First-principles data

r2SCAN+SOC run on tetragonal ordered Cd0.2Hg0.4Zn0.4Se (space group I-4m2, tetragonal) finished: volume = 26.4 Å³ per atom
r²SCAN run on triclinic AsIn6P3Sb2 (space group P1, triclinic) finished: theoretical lowest direct band-gap energy E_dir = 0.213 eV